{"compound": "amorphous InGaZnO4 (cooled at 3 K/ps)", "system": "O atom (bonded to 2 In and 1 Ga; 3.69 Å from the defect) at an O vacancy holding one H (charge +1; as H on metal; the missing O was bonded to 1 Ga and 3 Zn; nearest metals Ga at 1.8 Å, Zn at 1.9 Å, Zn at 2.9 Å, Zn at 3.1 Å and Ga at 3.3 Å)", "method": "LAK on r2SCAN geometries", "remark": "such values missed their lab check; a learned potential made the glass; includes a lasting rearrangement of the glass", "¹⁷O quadrupole coupling constant (C_Q) [MHz]": 5.17}